Calculated properties

Calculations on Sm$_{2}$AuAgSb$_{4}$ (space group P$\bar{4}$m2, no. 115) with PET-OMat-S (machine-learned potential) (remark: not the ground state) yield a minimum optical phonon frequency ω$_{min}$ at the Γ point (imaginary modes negative) of 41.84 cm-1.
Calculations on MgSn3O4 (space group Cm) (+1.2% uniaxial strain along [001]) with SevenNet-l3i5+D3(BJ) (machine-learned potential) (remark: doubtful: it relaxed to a cell whose proportions differ from the given one's by over 8%) yield a minimum optical phonon frequency ω$_{min}$ at the Γ point (imaginary modes negative) of -61.21 cm-1.
Calculations on cubic BaTiO3 (space group Pm-3m) (+1% biaxial strain in the (001) plane) with rigid-ion Morse (force field) yield a minimum optical phonon frequency ω$_{min}$ at the Γ point (imaginary modes negative) of 188.8 cm-1.
With PBE+D3, we obtain for InGaSeTe (space group P$\bar{6}$m2, no. 187) a minimum optical phonon frequency ω$_{min}$ at the Γ point (imaginary modes negative) of 31.30 cm-1.
Calculations on Cd$_{2}$SSe (space group P3m1, no. 156) with PBE+D4 yield a minimum optical phonon frequency ω$_{min}$ at the Γ point (imaginary modes negative) of 30.15 cm-1.
With r2SCAN, we obtain for orthorhombic Ca$_{2}$Si (space group Pnma, no. 62) (uniaxial [010] strain of -3%, laterally clamped) a minimum optical phonon frequency ω$_{min}$ at the Γ point (imaginary modes negative) of 98.30 cm-1.
With PBEsol, we obtain for InGa$_{2}$P$_{2}$Sb (space group I$\bar{4}$m2, no. 119) a minimum optical phonon frequency ω$_{min}$ at the Γ point (imaginary modes negative) of 59.68 cm-1.
With LDA, we obtain for YScInN$_{3}$ (space group P3m1, no. 156) a minimum optical phonon frequency ω$_{min}$ at the Γ point (imaginary modes negative) of 107.9 cm-1 and an average high-frequency dielectric constant of 9.360.